First-principles data

With r2SCAN+rVV10//rev-vdW-DF2, we obtain for cyclo-C(CHC)CHCHCHCH adsorbed on Ru(101̄1) (remark: the same calculation in rev-vdW-DF2 missed its lab check) a formation energy (against CH4(g) and H2(g)) of 5.92 eV.

Calculations on MeCp adsorbed on Rh(211) with optB88-vdW//rev-vdW-DF2 (remark: the same calculation in rev-vdW-DF2 missed its lab check) yield a formation energy (against CH4(g) and H2(g)) of 3.93 eV.

With optB88-vdW//rev-vdW-DF2, we obtain for BHOC(CH₃)(CHC(CH₃)(O))(ads) on Mo(110) (remark: the same calculation in rev-vdW-DF2 missed its lab check) a formation energy (against BH3(g), H2O(g), CH4(g) and H2(g)) of 0.78 eV.

With optB88-vdW//rev-vdW-DF2, we obtain for cyclo-CH(O)CHCHCHCHCH adsorbed on Ir(111) (remark: the same calculation in rev-vdW-DF2 missed its lab check) a formation energy (against H2O(g), CH4(g) and H2(g)) of 5.11 eV.

Calculations on the N_O defect in amorphous InGaZnO₄ with a low mass density of 5.24 g cm⁻³ (O site, originally CN = 3 with r(O–Zn) = 1.86, 1.89 Å and r(O–In) = 2.05 Å, EC − EF = 0, w.r.t. ½N₂ and ½O₂) with r2SCAN (remark: a learned potential made the glass; not checked against measurements, and a related check on crystals missed; a single hole may be bound too weakly; one site in one model) yield a formation energy (charge 0) of 4.21 eV.

With r2SCAN, we obtain for O interstitial in 1:1:2 (In:Ga:Zn) amorphous In-Ga-Zn oxide (site with a peroxide configuration at q = 0, O–Zn and O–In bonds of 2.01 and 2.17 Å on one O and 1.97 and 2.29 Å on the other, respectively, EF at the CBM, referenced to ½O₂) (remark: a learned potential made the glass; not checked against measurements, and a related check on crystals missed; one site in one model) a formation energy (charge 0) of 0.38 eV.

With HISS, we obtain for H interstitial (H_i) near the interface, nitrided SiO₂ on 4H-SiC polar faces (1.0 Å into the 4H-SiC from interface 1, the Si face, (0001), of 4H-SiC against nitrided SiO2, bonded to 1 C + 1 Si at charge +1, bonded to 2 Si at charge -1, Fermi level at the VBM of 4H-SiC, against H2 molecules) (remark: one site in one model; not checked against measurements) a formation energy (charge +1) of -0.16 eV and a formation energy (charge 0) of 2.38 eV.

With rev-vdW-DF2, we obtain for SiFN(CH₃)₂(ads) on NiSi(111) with Ni/Si termination (remark: this method missed its lab check; the surface itself rearranges) a formation energy (against CH4(g), NH3(g), SiH4(g), HF(g) and H2(g)) of -1.22 eV.

Calculations on cyclo[CH₂CH₂CH₂CH₂CH]* on Si-terminated hexagonal MoSi₂(101̄1) with r2SCAN+rVV10//rev-vdW-DF2 (remark: the same calculation in rev-vdW-DF2 missed its lab check) yield a formation energy (against CH4(g) and H2(g)) of 3.53 eV.

With RPBE//rev-vdW-DF2, we obtain for SiCl₂SiCl₃ adsorbed on the (010) surface of ScSi with mixed Sc/Si termination (lattice parameters c < a < b) (remark: the same calculation in rev-vdW-DF2 missed its lab check; a bond is so stretched that an adsorbate may be little more than its pieces) a formation energy (against HCl(g), SiH4(g) and H2(g)) of -4.90 eV.

Calculations on CH₂CCHCHCHCHCC adsorbed on Si-terminated PtSi(011) (axes b < a < c) with r2SCAN+rVV10//rev-vdW-DF2 (remark: the same calculation in rev-vdW-DF2 missed its lab check) yield a formation energy (against CH4(g) and H2(g)) of 10.60 eV.

With r2SCAN, we obtain for substitutional F at the O site in a-InGaZnO with In:Ga:Zn = 2:1:1 (EF = EC, μ = ½E(F₂) and ½E(O₂), site with original d(O–Ga) = 1.84 Å, d(O–Zn) = 1.86 Å, d(O–In) = 2.14 Å) (remark: a learned potential made the glass; not checked against measurements; one site in one model; includes a lasting rearrangement of the glass) a formation energy (charge +1) of -1.49 eV.

With HSE06, we obtain for near-interfacial H_i defect in an a-Al₂O₃/a-InGaZnO₄ stack (host a-InGaZnO₄, depth from interface 1: 0.8 Å, bonded neighbors: 1 O at q = +1, 1 Ga and 1 Zn at q = -1, Fermi level: VBM of a-InGaZnO₄, reservoir: H₂ molecules) (remark: one site in one model; not checked against measurements) a formation energy (charge +1) of -3.71 eV and a formation energy (charge -1) of 4.34 eV.